DFT results

a-SiO2 with a surface OH coverage of 4.1 per nm², reaction O-H* + Hf(NEtMe)4 → O-Hf(NEtMe)3* + HNEtMe (Hf(NEtMe)4 = tetrakis(ethylmethylamido)hafnium) at a full inhibitor layer of bis(dimethylamino)dimethylsilane (bound by SiMe2(NMe2)2 + H* → SiC4H12N* + C2H7N; 2.1 per nm²), less one molecule per cell,, surface cell area 1.45 nm², p = 10 Pa by transition-state theory on r²SCAN+rVV10 (remark: not checked against measurements; one patch of a glass that a learned potential made; the reference layer relaxed to a lower form; the slab has a lower form; with estimated vibrations) → Arrhenius activation energy of the reaction from the adsorbed state (250 °C) 0.21 eV, log10 of the prefactor of the reaction from the adsorbed state in s⁻¹ (250 °C) 13.3, log10 of the rate constant of the reaction from the adsorbed state in s⁻¹ (250 °C) 11.2, log10 of the reverse rate constant in s⁻¹ (250 °C) 3.5, log10 of the reaction probability per collision (250 °C) -1.8
gas-phase dissociation Zr(NCO)(OMe)3 → Zr(NCO)(OMe)2 + OCH3 by PBE0-D3(BJ)//ωB97X-D3(BJ) (remark: not checked against measurements) → bond dissociation energy at 0 K 4.72 eV
neutral Be atom interacting with a neutral Sr atom in vacuum, state: lowest found, ratio: interaction energy / unscreened nuclear repulsion energy by scalar-relativistic r²SCAN (remark: not checked against measurements) → screening function (0.35 Å apart) 0.153, screening function (0.4 Å apart) 0.126, screening function (0.45 Å apart) 0.104, screening function (0.5 Å apart) 0.0862, screening function (0.6 Å apart) 0.0615, screening function (0.7 Å apart) 0.0457
gas-phase reaction Al(N(CH3)2)2(CH3) → AlH(N(CH3)2)(CH3) + CH3NCH2 by ωB97M-V//PBE0-D3(BJ) (remark: this method missed its lab check) → reaction enthalpy at 298 K 167.3 kJ/mol
Zn,O-codoped wurtzite Al0.75Sc0.25N with 2.08% of the cation sites occupied by Zn and 2.08% of the anion sites by O, 0 GPa, Al35Sc12ZnN47O quasirandom supercell, single configuration by LDA (remark: not checked against measurements) → lattice constant a 3.200 Å, lattice constant c 4.958 Å
amorphous HfO2 with 6.7 OH per nm², tetrakis(dimethylamido)molybdenum adsorbed, 1.19 nm² cell by r²SCAN+rVV10 (remark: not checked against measurements; a structure isn't fully relaxed; one patch of a glass that a learned potential made) → molecular adsorption energy (negative if bound) -1.51 eV
AlN(0001) fully covered by NH2 and NH3 in a 3:1 ratio, one per top Al site, reaction AcOH → C2H3O2* + H* (AcOH = acetic acid), surface cell area 1.00 nm², p = 10 Pa by transition-state theory on optB88-vdW//r²SCAN+rVV10 (remark: r2SCAN+rVV10 missed its lab check on sticking probabilities; the polar slab has an unscreened field; the product can fall back, so it assumes a further step that takes 1 s) → log10 of the net rate per site in s⁻¹, ignoring competing reactions (150 °C) -3.8, log10 of the net rate per site in s⁻¹, ignoring competing reactions (250 °C) -5.5, log10 of the net rate per site in s⁻¹, ignoring competing reactions (350 °C) -6.7, log10 of the net rate per site in s⁻¹, ignoring competing reactions (450 °C) -7.6
Si(111) with one F on each top Si atom, etch step (*Si)3Si• + BCl3(g) → (*Si)3SiCl + BCl2(g) (the dangling bond taking Cl from BCl3), A = 1.15 nm² per surface cell by r²SCAN+rVV10 (remark: not checked against measurements) → adsorption energy before reaction (negative if bound) -0.29 eV, reaction energy (from the separated reactants to the separated products) 0.85 eV, reaction energy (from the separated reactants to the adsorbed products, before desorption) 0.65 eV, desorption energy of the gaseous product 0.20 eV
monoclinic (P21/c) ZrO2 with Sm on 12.5% of the cation sites and compensating vacancies on 3.12% of the O sites, stress-free, one quasi-random Zr28Sm4O62 cell by r²SCAN+rVV10 → monoclinic angle 98.6 degrees, volume per cation site 36.00 Å³
gas-phase dissociative electron attachment e⁻ + TeH(OMe) → Te(OMe) + H⁻ by ωB97M-V//ωB97X-D3(BJ) (remark: not checked against measurements) → thermochemical threshold energy at 0 K 1.83 eV
clean GaAs(110), surface As atom (bonded to 3 Ga, and to Si of the adsorbate; 0.4 Å below the adsorbate-free surface's top heavy atom) beside reacted SiCl4 (split into Cl3Si (on As) and Cl (on Ga)), coverage 0.74 × 10¹⁴ cm⁻² by PBEsol ΔSCF on r²SCAN+rVV10 geometries (remark: its lab check passed, but had no case like this; other products may be lower) → core-level As 3d5/2 binding-energy shift (relative to the substrate's own line) 0.59 eV
wurtzite GaN with 33.3% In on the cation sublattice, (0001) film, 0% biaxial strain, one Ga32In16N48 SQS, lowest-barrier unconstrained switching path found, 48 f.u. by r²SCAN+rVV10 → volume per cation site (at the transition state) 25.60 Å³, c/a ratio (at the transition state) 1.652, theoretical band gap (at the transition state) 1.32 eV
OH-terminated β-Ga2O3(010) (5.8 terminal and 5.8 bridging groups per nm²) with 1.5 HCl adsorbed per nm², A = 1.37 nm² per surface cell by r²SCAN+rVV10 → mean Bader charge (added Cl bonded to 1 Ga) -0.65 e, mean Cl-Ga bond length (added Cl bonded to 1 Ga) 2.229 Å
(CH3)3CNH on Si-terminated Mo3Si(110) by r²SCAN+rVV10//rev-vdW-DF2 (remark: the same calculation in rev-vdW-DF2 missed its lab check) → formation energy (against CH4(g), NH3(g) and H2(g)) 1.83 eV
reaction Ni(CH3N(CH3)CH2C(CH3)O)* → Ni* + CH3N(CH3)CH2C(CH3)O* on Ni-terminated δ-Ni2Si(100) (axes b < a < c) by harmonic transition-state theory on optB88-vdW//rev-vdW-DF2 (remark: the same calculation in rev-vdW-DF2 missed its lab check on barriers; no saddle, as the path falls straight to the products) → log10 of the forward rate constant in s⁻¹ (200 °C) 8.8, log10 of the forward rate constant in s⁻¹ (300 °C) 9.5, log10 of the forward rate constant in s⁻¹ (400 °C) 9.9, log10 of the backward rate constant in s⁻¹ (300 °C, per site at unit coverages) 10.2
a 5-layer stack of GaS in AbbA BccB CaaC AbbA BccB stacking, sites lettered from the bottom, anions in capitals by LDA (remark: not checked against measurements) → valence band maximum relative to the vacuum above -5.793 eV, conduction band minimum relative to the vacuum above -4.270 eV
gas-phase dissociative ionization e⁻ + Te(OH)(OEt) → Te(OEt) + OH⁺ + 2 e⁻ by B2GP-PLYP-D3(BJ)//ωB97X-D3(BJ) (remark: not checked against measurements) → thermochemical threshold energy at 0 K 15.75 eV
amorphous Si3N4 with surface densities of 4.3 NH2 and 4.3 NH per nm², reaction [C2H2N3]* + Mo(CO)6 → [C2H2N3]Mo(CO)5* + CO at a full inhibitor layer of 1,2,4-triazole (bound by triazole + NH2* → C2H2N3* + NH3; 3.4 per nm²), less one molecule per cell,, slab cell with a surface area of 1.16 nm² by HSE06-D3(BJ)//r²SCAN+rVV10 (remark: not checked against measurements; its edge-sharing tetrahedra may be unusually reactive; one patch of a glass that a learned potential made; the slab has a lower form) → transition-state energy (relative to the separated reactants) 0.61 eV, activation barrier (from the adsorbed state) 1.39 eV, reaction energy (from the separated reactants to the adsorbed products) -0.28 eV, reaction energy (from the separated reactants to the separated products) 0.01 eV
Mn at the Σ11 (113)[1-10] symmetric tilt grain boundary of fcc Ir, one segregated atom for every 0.86 nm² of boundary by r2SCAN (remark: this method missed its lab check) → segregation energy from a substitutional site in bulk Ir (negative if bound) (most stable site) -0.11 eV
GaAl7N8 (Cm), B on Ga's site, an ordered alloy by r²SCAN with HSE06 band edges (remark: a charge may not be stable) → highest stable charge 1 e, lowest stable charge 0.00 e
the gas-phase dissociation GaF3(CO)⁺ (in loosely held pieces) → GaF3 + CO⁺ by ωB97M-V//ωB97X-D3(BJ) (remark: not checked against measurements; DFT may falsely share the charge between the ion's pieces) → dissociation energy at 0 K 2.28 eV
4H-SiC (P63mc), B on C's site next to N on C's site, 4H polytype, charge +1, spin 1/2, on the hexagonal site of C and the quasi-cubic site of C, about C1 symmetry, nucleus: B with 4 Si at 1.92 to 2.00 Å, part of the defect and with the most spin by HSE06 → quadrupole coupling eQVzz/h of ¹¹B 1.98 MHz, field-gradient asymmetry η 0.22, net spin on the atom (in its Voronoi cell) 0.324 electrons, net s spin on the atom (in its PAW sphere) 0.009 electrons, net p spin on the atom (in its PAW sphere) 0.187 electrons
MoSi2 (I4/mmm), free-standing 0.44 nm diameter [001] nanowire, 9 atoms per repeat, as Mo3Si6, 300 K, current along the wire by RPBE on rescaled r²SCAN geometries (remark: not checked against measurements; partly reconstructed from the ideal cut) → ballistic conductance 1.59 G₀, ballistic conductance per cross-sectional area 0.789 ×10¹⁵ S/m², ratio to the bulk's ballistic conductance per area 6.05, ratio to the bulk's conductivity (at the same constant relaxation time) 5.43, share of the ballistic conductance in the majority spin channel 33 %
amorphous In-Ga-O with In:Ga = 1:1, O atom (neighbours Ga at 1.94 Å (which has 3 O), Ga at 2.08 Å (5 O), In at 2.24 Å (6 O), In at 2.26 Å (6 O); 2.79 Å from the defect) at an O vacancy holding two H (charge +1; as H2; the missing O was bonded to 1 In and 2 Ga; nearest metals Ga at 1.8 Å, In at 2.1 Å, Ga at 3.0 Å, Ga at 3.0 Å and Ga at 3.2 Å) by LAK on r²SCAN geometries (remark: a learned potential made the glass; it may ionize in a larger cell; this form is never the stable one in HSE06) → net s spin on the atom (in its PAW sphere) 0.005 electrons, net p spin on the atom (in its PAW sphere) 0.036 electrons
bare (110) face of tungsten, tetrakis(dimethylamido)zirconium adsorbed on a full inhibitor layer of bis(dimethylamino)dimethylsilane (bound by SiMe2(NMe2)2 → SiC4H12N* + C2H6N*; 1.3 per nm²), less one molecule per cell,, surface cell area 1.48 nm², p = 10 Pa by transition-state theory on rev-vdW-DF2//r²SCAN+rVV10 (remark: not checked against measurements; its electronic state is in doubt; with estimated vibrations) → log10 of the equilibrium fractional coverage by the intact molecule, ignoring reactions (250 °C) -0.1
cubic boron nitride, hydrogen interstitial (H_{i}), charge state +1 by HSE06 (remark: from a small supercell, whose images affect the defect strongly; rough, as an atom is too loosely held to be harmonic) → stretching force constant between H and N (the nearest N) 37.3 eV/Å², stretching force constant between H and B (the nearest B) 6.6 eV/Å², stretching force constant between H and N (the 2nd nearest N) 2.2 eV/Å², stretching force constant between H and B (the 2nd to 3rd nearest B) 4.0 eV/Å²
gaseous Zr(NMe2)2⁺, doublet, cation of: bis(dimethylamido)zirconium by ωB97X-D3(BJ) → Hirshfeld charge on the Zr atom 0.81 e, Hirshfeld charge on each dimethylamido ligand 0.09 e, Hirshfeld spin population on the Zr atom 0.93, Hirshfeld spin population on each dimethylamido ligand 0.04
bare Ru(0001), benzenethiol adsorbed, 1.01 nm² cell, gas at 10 Pa by transition-state theory on r²SCAN+rVV10 → log10 of the equilibrium fractional coverage by the intact molecule, ignoring reactions (250 °C) 0.0
gas-phase dissociative ionization e⁻ + RuMe(CO)2 → Ru(CO)2⁺ + CH3 + 2 e⁻ by CCSD(T)//ωB97X-D3(BJ) (remark: not checked against measurements) → thermochemical threshold energy at 0 K 9.71 eV
w-Al0.75Sc0.25N with Mg at 6.25% of the metal sites and charge-balancing vacancies at 2.08% of the N sites, no applied stress, one SQS realization with cell contents Al33Sc12Mg3N47, uniformly poled (one domain) by LDA (remark: not checked against measurements) → elastic constant C11 297 GPa, elastic constant C12 149 GPa, elastic constant C13 127 GPa, elastic constant C33 200 GPa, elastic constant C44 95 GPa
amorphous Al2O3 with 7.2 OH per nm², H2 adsorbed on a full inhibitor layer of trichloro(propyl)silane (bound by Si(nPr)Cl3 + H* → SiC3H7Cl2* + HCl; 2.7 per nm²), 1.11 nm² cell by optB88-vdW//r²SCAN+rVV10 (remark: r2SCAN+rVV10 missed its lab check on layers' densities and losses; one patch of a glass that a learned potential made; the slab has a lower form) → molecular adsorption energy (negative if bound) -0.17 eV
amorphous In-Ga oxide (In:Ga = 3:1), O atom (bonded to 1 In and 2 Ga; 3.34 Å from the defect) at interstitial H (charge -1; as H on metal; nearest metals In at 1.7 Å, Ga at 2.3 Å, In at 3.0 Å, Ga at 3.2 Å and Ga at 3.2 Å) by HSE06 on r²SCAN geometries (remark: such values missed their lab check; a learned potential made the glass; the structure isn't a minimum in HSE06; usually not the lowest form at this charge; includes a lasting rearrangement of the glass) → quadrupole coupling C_Q of ¹⁷O 4.90 MHz